crystal	space group	case	functional	remark	result	measured
MnFeCo₂	I4̄m2, tetragonal	-	MEAM (force field)	not the ground state; without LO-TO splitting	top zone-centre optical mode 261 cm^-1	-
NiI₂	-	2D sheet	PBEsol+U	not the ground state	magnetic moment 0.67 μ_B/atom	-
MgZnGa₄O₈	F4̄3m, cubic	-	GFN1-xTB (tight binding)	without LO-TO splitting	top zone-centre optical mode 523 cm^-1	-
Hf₂SnGeO₈	Cmmm, orthorhombic	-1.5% biaxial strain parallel to (010)	WC	-	calculated direct band gap 2.205 eV	-
Pb₂CGe	R3m, rhombohedral	-	r2SCAN	-	volume 25.2 Å^3/atom	-
PdPt2	P-3m1	on the lattice of PdNi2	EAM (force field)	without LO-TO splitting	top zone-centre optical mode 256 cm^-1	-
MnZrO₃	R3̄, rhombohedral	-	PBE	doubtful	hole effective mass (harmonic mean over directions) 3.584 mₑ	-
zinc-blende HfC	F-43m	-	PBE	-	density 9.882 g/cm³; mean nearest-neighbor separation 2.183 angstrom; a 5.040 angstrom; mean distance between the hafnium site and the 4 closest atoms 2.183 angstrom	HfC (cubic, Fm-3m): density = 12.7 g/cm³
fluorite CeO₂	-	uniaxial strain ∥ [111]: +3%	r2SCAN	-	total energy per atom referenced to zero strain 5.073 meV atom⁻¹; uniaxial stress σ (positive in tension) 4.202 GPa	-
GaAl₂	I4/mmm, tetragonal	pressurized to 7.5 GPa	PET-OMAD-S (machine-learned potential)	-	min. optical phonon freq. at Γ (imag. as negative) 104.0 cm^-1	-
TaNbS₄	P3̄m1, trigonal	-	r2SCAN+D3(BJ)	-	ΔEf -1.26 eV/atom	-
YScN₂	C2/m, monoclinic	-	PBEsol	-	ΔEf -1.94 eV/atom	-